First-principles data

At the DD-PBE0 on HSE06 geometries level, a Mg_Si-S_C pair in 4H-CSi (4H polytype, charge +1, spin 1/2, on the quasi-cubic site of C and the quasi-cubic site of Si, about C1 symmetry, nucleus: C with 4 Si at 1.88 to 1.90 Å, 2.84 Å from the atom with the most spin) shows an isotropic ¹³C hyperfine coupling a of 9.70 MHz, an axial ¹³C hyperfine coupling b (A∥ = a + 2b) of 10.3 MHz and a net spin on the atom (in its Voronoi cell) of 0.089 electrons.

According to PBEsol on HSE06 geometries, the Zr_C defect in cubic diamond (C) (charge +1, spin 1/2, about Cs symmetry, nucleus: C with 4 C at 1.51 to 1.55 Å, 2.25 Å from the atom with the most spin, mean of 2 alike) has an isotropic ¹³C hyperfine coupling a of 5.96 MHz, an axial ¹³C hyperfine coupling b (A∥ = a + 2b) of 1.77 MHz and a net spin on the atom (in its Voronoi cell) of 0.013 electrons.